First-principles data

[PET-MAD-S 1.6+D3(BJ) (machine-learned potential)] Mo2S2SeTe [P3m1], +1% uniaxial strain along [11-20]: energy relative to the unstrained cell = 1.066 meV/atom, uniaxial stress, positive in tension = 1.692 GPa
[DFT-PBE] Al2 Ga1 N4 Sc1 [Pm], shear strain of +5.4% between the [001] and [010] directions: energy relative to the unstrained cell = 7.873 meV/atom, shear stress = 3.929 GPa
[DFT (LDA)] S3 Sn1 Te1 Ti1 [P3m1], (0001) biaxial strain, ε∥ = +1%, ε⊥ = 0: energy relative to the unstrained cell = 1.972 meV/atom, mean in-plane stress, positive in tension = 1.538 GPa
[DFT-PBE] monoclinic BaBiO3 [C2/m], (100) biaxial strain, ε = +2%: energy relative to the unstrained cell = 8.487 meV/atom, mean in-plane stress, positive in tension = 3.998 GPa, density of states within about 0.2 eV of the Fermi level = 0.038 states/eV per atom
[PET-OMAD-S (machine-learned potential)] Al5 As6 Ga1 [Cm], +2% [100] uniaxial strain, lateral dimensions fixed: energy relative to the unstrained cell = 3.393 meV/atom, uniaxial stress, positive in tension = 2.348 GPa
[PET-OMAD-S (machine-learned potential)] TiHfCN [R3m], +3% uniaxial strain along [0001]: energy relative to the unstrained cell = 10.87 meV/atom, uniaxial stress, positive in tension = 10.90 GPa
[CHGNet 0.3.0 (machine-learned potential)] altaite (PbTe), uniaxial strain ε = +1.5% along [111]: energy relative to the unstrained cell = 0.318 meV/atom, uniaxial stress, positive in tension = 0.192 GPa
[DFT-PBEsol] Al5 Rh2 Ru3 [P4/mmm], (100) biaxial strain, ε = -2%: energy relative to the unstrained cell = 12.53 meV/atom, mean in-plane stress, positive in tension = -7.773 GPa
[SCC-DFTB (tight binding)] 4H diamond (C) [P6_3/mmc], uniaxial strain ε = +0.8% along [0001]: energy relative to the unstrained cell = 1.567 meV/atom, uniaxial stress, positive in tension = 11.02 GPa
[CHGNet 0.3.0 (machine-learned potential)] Pd1 Pt3 [Cmmm], uniaxial strain ε = +0.5% along [100]: energy relative to the unstrained cell = 0.103 meV/atom, uniaxial stress, positive in tension = 0.392 GPa
[PET-OMAD-S (machine-learned potential)] Ba1 Bi1 Br1 O2 [I4mm], uniaxial strain ε = +1% along [110]: energy relative to the unstrained cell = 0.705 meV/atom, uniaxial stress, positive in tension = 0.993 GPa
[r2SCAN+D3(BJ)] WMoS2Se2 [Cm], +3.6% shear strain between [010] and [001]: energy relative to the unstrained cell = 6.518 meV/atom, shear stress = 3.033 GPa
[MACE-MPA-0 (machine-learned potential)] CdHg2Te3 [Imm2], +1.2% biaxial strain in the (001) plane: energy relative to the unstrained cell = 1.196 meV/atom, mean in-plane stress, positive in tension = 0.434 GPa
[CHGNet 0.3.0 (machine-learned potential)] Co1 Ni1 Pt1 [Imm2], +1.5% [100] uniaxial strain, lateral dimensions fixed: energy relative to the unstrained cell = 2.294 meV/atom, uniaxial stress, positive in tension = 3.878 GPa
[MACE-MPA-0+D3(BJ) (machine-learned potential)] Ba2 O6 Ti1 Zr1 [P4/mmm], (001) biaxial strain, ε∥ = +2%, ε⊥ = 0: energy relative to the unstrained cell = 12.82 meV/atom, mean in-plane stress, positive in tension = 6.954 GPa
[rigid-ion Morse (force field)] Al3 O6 Sc1 [R3], (0001) biaxial strain, ε = -1.5%: energy relative to the unstrained cell = 7.017 meV/atom, mean in-plane stress, positive in tension = -8.276 GPa
[DFT-PBEsol] In1 Na1 O2 [R-3m], uniaxial strain ε = +1% along [11-20]: energy relative to the unstrained cell = 0.651 meV/atom, uniaxial stress, positive in tension = 1.839 GPa
[DFT-PBEsol] PNbS4 [I-4], +2% biaxial strain in the (001) plane: energy relative to the unstrained cell = 0.565 meV/atom, mean in-plane stress, positive in tension = 0.179 GPa
[DFT-PBE] 4H-SiC, uniaxial strain ε = -0.8% along [0001]: energy relative to the unstrained cell = 1.279 meV/atom, uniaxial stress, positive in tension = -4.228 GPa
[Tersoff (force field)] GeSi9 [Imm2], +6.75% shear strain between [100] and [001]: energy relative to the unstrained cell = 19.87 meV/atom, shear stress = 4.626 GPa
[MEAM (force field)] face-centered cubic Co, uniaxial strain ε = +1.5% along [111]: energy relative to the unstrained cell = 2.108 meV/atom, uniaxial stress, positive in tension = 4.059 GPa
[Stillinger-Weber (force field)] Cd2 Se1 Te2 Zn1 [Imm2], (100) biaxial strain, ε∥ = +3%, ε⊥ = 0: energy relative to the unstrained cell = 19.14 meV/atom, mean in-plane stress, positive in tension = 3.248 GPa
[GFN1-xTB (tight binding)] ordered In0.5Ga0.5N [Cm], uniaxial strain ε = -3% along [001]: energy relative to the unstrained cell = 5.813 meV/atom, uniaxial stress, positive in tension = -4.133 GPa
[DFT-PBE] Cd1 O8 W2 Zn1 [P2], +1.6% [100] uniaxial strain, lateral dimensions fixed: energy relative to the unstrained cell = 1.387 meV/atom, uniaxial stress, positive in tension = 2.646 GPa